Q: What does r²SCAN give for BaLaHg₄ (P6/mmm, #191)?
A: The bulk modulus B_0 is 42 GPa.

Q: What does GGA-PBE give for CeV4Si2N2 (Cmmm)?
A: The volume is 13 Å³ per atom.

Q: What does r²SCAN give for RbZnAs (P6̄m2, #187)?
A: The enthalpy of formation is -0.6 eV atom⁻¹.

In experiments on TlS (I4/mcm), the density is 7.62 g/cm³ (tetragonal).
Task: estimate the r²SCAN+rVV10 result for tetragonal thallium monosulfide (I4/mcm, #140).
Answer: crystal density 7.61 g/cm³, formation energy with respect to competing phases -1 meV atom⁻¹ and energy of cohesion 3.04 eV atom⁻¹